| crystal | space group | case | method | remark | result |
|---|---|---|---|---|---|
| B2 iron rhodium | Pm-3m, No. 221 | (110) slab, 4.2 Å slab | DFT-PBEsol | - | nearest-neighbor distance averaged over all atoms 2.500 Å; film thickness (nucleus to nucleus) 2.119 Å; shortest interatomic distance 2.500 Å |
| GaAl3O6 | R-3 | (11-20) surface, 9.7 Å film | DFT-PBEsol | - | nearest-neighbor distance averaged over all atoms 1.822 Å; film thickness (nucleus to nucleus) 9.128 Å; shortest interatomic distance 1.698 Å |
| Al1 B1 N2 | P3m1, No. 156 | (11-20) slab, 7.1 Å slab | DFT-PBEsol | - | nearest-neighbor distance averaged over all atoms 1.592 Å; film thickness (nucleus to nucleus) 5.992 Å; shortest interatomic distance 1.437 Å |
| Cu2 Ni1 | I4/mmm, No. 139 | (001) slab, 15.8 Å slab | DFT-PBEsol | - | nearest-neighbor distance averaged over all atoms 2.469 Å; film thickness (nucleus to nucleus) 14.01 Å; shortest interatomic distance 2.451 Å |
| Li1 O2 Ti1 | - | (001)-oriented film, ≈8 Å thick, Ti → In substitution at the outermost Ti sites | DFT-PBEsol | - | nearest-neighbor distance averaged over all atoms 1.978 Å; thickness excluding van der Waals radii 8.255 Å; distance from a substituted site to the nearest host atom in the film 2.041 Å |
| Fe4 Ni1 | - | (100)-oriented film, around 12 Å thick, {211} surface in the parent cubic setting, substitutional Mn on the outermost Fe sites | DFT-PBEsol | - | nearest-neighbor distance averaged over all atoms 2.392 Å; thickness excluding van der Waals radii 9.889 Å; distance from a substituted site to the nearest host atom in the film 2.413 Å |
| Co1 Cu1 Ni1 | C2/m, No. 12 | (100) slab, 18.3 Å slab | DFT-PBEsol | - | nearest-neighbor distance averaged over all atoms 2.420 Å; film thickness (nucleus to nucleus) 16.28 Å; shortest interatomic distance 2.351 Å |
| Hf1 S2 Se2 Ti1 | Pm, No. 6 | 2D sheet, 2-layer | PBE+D3(BJ) | - | nearest-neighbor distance averaged over all atoms 2.493 Å; thickness excluding van der Waals radii 9.084 Å; average interlayer spacing 5.894 Å |
| IrCo6 | R-3 | (10-11) surface, 8.3 Å film | DFT-PBEsol | - | nearest-neighbor distance averaged over all atoms 2.381 Å; film thickness (nucleus to nucleus) 7.425 Å; shortest interatomic distance 2.342 Å |
| tetragonal silicon(IV) sulfide | - | (110) slab, 9.5 Å slab | DFT-PBE | - | nearest-neighbor distance averaged over all atoms 2.099 Å; film thickness (nucleus to nucleus) 9.866 Å; shortest interatomic distance 1.955 Å |
| Ga2 S1 Se1 | P6_3mc, No. 186 | 2D sheet, 4-layer | PBE+D3(BJ) | - | nearest-neighbor distance averaged over all atoms 2.418 Å; thickness excluding van der Waals radii 28.33 Å; average interlayer spacing 7.860 Å |
| Hg4 Te5 Zn1 | I-4m2, No. 119 | (100) slab, 9.3 Å slab | DFT-PBE | - | nearest-neighbor distance averaged over all atoms 2.762 Å; film thickness (nucleus to nucleus) 7.648 Å; shortest interatomic distance 2.633 Å |
| Mg1 O2 Zn1 | R-3m, No. 166 | (11-20) slab, 6.1 Å slab | DFT-PBE | - | nearest-neighbor distance averaged over all atoms 2.010 Å; film thickness (nucleus to nucleus) 4.547 Å; shortest interatomic distance 1.986 Å |
| Al2 Co1 Ru1 | P4/mmm, No. 123 | (110) slab, 10.3 Å slab | DFT-PBEsol | - | nearest-neighbor distance averaged over all atoms 2.469 Å; film thickness (nucleus to nucleus) 8.295 Å; shortest interatomic distance 2.391 Å |
| Pt2SSeTe2 | P3m1 | sheet, 2 layers | PBE+D3(BJ) | - | nearest-neighbor distance averaged over all atoms 2.575 Å; thickness excluding van der Waals radii 17.60 Å; average interlayer spacing 9.817 Å |
| Hg2 S5 Zn3 | R3m, No. 160 | (11-20) slab, 5.9 Å slab | DFT-PBEsol | - | nearest-neighbor distance averaged over all atoms 2.325 Å; film thickness (nucleus to nucleus) 4.549 Å; shortest interatomic distance 2.237 Å |
| La3Ni2B2N3 | I4/mmm | (100) surface, 3.7 Å film | DFT-PBEsol | - | nearest-neighbor distance averaged over all atoms 1.906 Å; film thickness (nucleus to nucleus) 2.743 Å; shortest interatomic distance 1.429 Å |
| S1 Se2 Te2 Zn5 | R3m, No. 160 | (11-20) slab, 4.1 Å slab | DFT-PBE | - | nearest-neighbor distance averaged over all atoms 2.411 Å; film thickness (nucleus to nucleus) 2.878 Å; shortest interatomic distance 2.274 Å |
| B2 Co1 Ni1 | P2_1/m, No. 11 | (100) slab, 3.7 Å slab | DFT-PBEsol | - | nearest-neighbor distance averaged over all atoms 1.844 Å; film thickness (nucleus to nucleus) 2.414 Å; shortest interatomic distance 1.706 Å |
| tetragonal zirconium trialuminide | - | (100) slab, 4.0 Å slab | DFT (r2SCAN) | - | nearest-neighbor distance averaged over all atoms 2.705 Å; film thickness (nucleus to nucleus) 3.053 Å; shortest interatomic distance 2.570 Å |
| C1 N2 Nb1 W2 | P-6m2, No. 187 | (11-20) slab, 8.7 Å slab | DFT (LDA) | - | nearest-neighbor distance averaged over all atoms 2.107 Å; film thickness (nucleus to nucleus) 7.108 Å; shortest interatomic distance 2.013 Å |
| BiSb3Se2Te4 | Pm | sheet, 2 layers | PBE+D3(BJ) | - | nearest-neighbor distance averaged over all atoms 2.984 Å; thickness excluding van der Waals radii 17.02 Å; average interlayer spacing 9.888 Å |
| Al1 N2 Sc1 | C2/m, No. 12 | (010) slab, 4.5 Å slab | DFT-PBEsol | - | nearest-neighbor distance averaged over all atoms 1.985 Å; film thickness (nucleus to nucleus) 3.042 Å; shortest interatomic distance 1.911 Å |
| lithium gallium disulfide | P3m1, No. 156 | (11-20) slab, 7.6 Å slab | DFT-PBEsol | - | nearest-neighbor distance averaged over all atoms 2.252 Å; film thickness (nucleus to nucleus) 6.622 Å; shortest interatomic distance 2.141 Å |
| ferroelectric lithium metaniobate | R3c, No. 161 | (11-20) slab, 5.2 Å slab | DFT-PBE | - | nearest-neighbor distance averaged over all atoms 1.857 Å; film thickness (nucleus to nucleus) 4.843 Å; shortest interatomic distance 1.789 Å |
| 1T-tantalum disulphide | - | 2D sheet, layer number N = 1 | PBE+D3(BJ) | - | nearest-neighbor distance averaged over all atoms 2.471 Å; thickness excluding van der Waals radii 3.085 Å; length of lattice vector a 3.343 Å |
| As2 Ca1 Co1 Fe1 | I-4m2, No. 119 | (100) slab, 5.8 Å slab | DFT-PBE | doubtful: the cell's symmetry or starting geometry may have kept it from a lower structure | nearest-neighbor distance averaged over all atoms 2.439 Å; film thickness (nucleus to nucleus) 4.136 Å; shortest interatomic distance 2.247 Å |
| Cl1 Ga1 Te1 | Pnnm, No. 58 | 2D sheet, 2-layer | PBE+D3(BJ) | - | nearest-neighbor distance averaged over all atoms 2.351 Å; thickness excluding van der Waals radii 12.39 Å; average interlayer spacing 7.208 Å |
| S1 Sb4 Se2 Te3 | Cm, No. 8 | 2D sheet, 2-layer | PBE+D3(BJ) | - | nearest-neighbor distance averaged over all atoms 2.874 Å; thickness excluding van der Waals radii 17.09 Å; average interlayer spacing 9.755 Å |
| Hf1 Mg1 N2 | I-42d, No. 122 | (110) slab, 5.1 Å slab | DFT-PBE | - | nearest-neighbor distance averaged over all atoms 2.004 Å; film thickness (nucleus to nucleus) 3.686 Å; shortest interatomic distance 1.928 Å |
| lanthanum orthoniobate | I4_1/a, No. 88 | (001) slab, 11.7 Å slab | DFT (r2SCAN) | - | nearest-neighbor distance averaged over all atoms 1.957 Å; film thickness (nucleus to nucleus) 10.46 Å; shortest interatomic distance 1.823 Å |
| Ta2VC3 | Immm | (010) surface, 4.4 Å film | DFT-PBEsol | - | nearest-neighbor distance averaged over all atoms 2.094 Å; film thickness (nucleus to nucleus) 2.389 Å; shortest interatomic distance 2.071 Å |